We ran rev-vdW-DF2 on orthorhombic ordered W₀.₅Mo₀.₅Te₂ (Pmn2₁, no. 31) and found that its atomic volume is 25.9 A^3/atom.

We ran SevenNet-l3i5 (machine-learned potential) on monoclinic LaBiO₂Se (P2₁/m, no. 11) and found that its atomic volume is 21.5 A^3/atom.

When monoclinic MgZnCdS₂Se (Cc, no. 9) is calculated with r²SCAN, the atomic volume is 23.4 A^3/atom.

When orthorhombic SnSi₄C₂Ge₃ (Imm2, no. 44) is calculated with PET-MAD-S 1.6 (machine-learned potential), the atomic volume is 17.3 A^3/atom.